DFT results

Formula  Symmetry  Method  Remark  Energy of formation [eV per atom]
PdPtGeSi  P2_1/m  LDA  doubtful: it includes the strain energy of another functional's geometry  -0.57
Sn2Ni3Ag3  Pmm2  PBE  -  0.06
AlGa2P3  R3  PET-OMat-S (machine-learned potential)  -  -0.48
Sr2HfSnO6  Fm-3m  PBE  -  -2.80
SbNbSe2Te2  P-6m2  PET-OMAD-S (machine-learned potential)  doubtful: it includes the strain energy of another functional's geometry  -0.35
Ti2MoSe6  C2/m  rVV10  -  -0.83
SbNbAs2F2  P-6m2  PET-MAD-S 1.6 (machine-learned potential)  doubtful: it includes the strain energy of another functional's geometry  -0.77
ScBaSiH  P-6m2  MS2  doubtful: it includes the strain energy of another functional's geometry  -0.48